Simulation summary

Ca2WO5 (P21/c) by DFT (r2SCAN) => magnetic moment per atom 0.00 Bohr magnetons per atom
Ca$_{3}$AlAs$_{3}$ (Pnma, orthorhombic) by hybrid DFT (HSE06) => calculated electronic band gap 1.32 eV
Sc$_{8}$B$_{8}$N$_{3}$Cl (P3m1, trigonal) by DFT (r2SCAN) => energy above the convex hull of competing phases 32 meV atom⁻¹, cohesive energy per atom 6.22 eV atom⁻¹, electronic density of states at the Fermi level N(E$_{F}$) 0.23 per eV per atom
Al$_{35}$SbB$_{12}$N$_{48}$ (P1, triclinic) by DFT (r2SCAN) => magnetic moment per atom 0.00 Bohr magnetons per atom
B$_{7}$AsP$_{6}$ (R3m, rhombohedral) by DFT (r2SCAN) => atomic volume 11.9 Å^3/atom
LaBi4CrV5W3O32 (P1) by r2SCAN+rVV10 => atomic volume 12.8 Å^3/atom
Cs3NaPt2Te6 (C2/m) by r2SCAN+rVV10 => atomic volume 33.9 Å^3/atom
ZnHfN2 (P3m1) by DD-RSH-CAM with spin-orbit coupling => calculated energy by which the lowest direct gap exceeds the band gap with the DD-RSH-CAM functional 0.30 eV
TaNb$_{38}$O$_{40}$ (P1, triclinic), (111) slab by DFT (r2SCAN) => surface formation energy 1.97 J/m²
La$_{7}$PmBi$_{7}$O$_{29}$(IO$_{3}$) (P1, triclinic) by DFT (r2SCAN) => heat of formation -2.11 eV atom⁻¹
Zn$_{2}$Sc$_{2}$O$_{5}$ (R3m, rhombohedral) by hybrid DFT (HSE06) => calculated smallest valence-to-conduction band separation at the same k-point 4.26 eV
YGe (Cmcm, orthorhombic) by DFT (r2SCAN) => bulk modulus K 82 GPa